We ran DFT (PBE) on Mg₆SnZnSe₈ (C2/m) (under biaxial strain of -2% in the (001) plane) and found that its calculated smallest direct gap is 1.367 eV.

We ran DFT (PBE) on Ca₅Mn₁₇Sn₈ (Amm2) and found that its magnetic moment per atom is 0.78 μ_B/atom.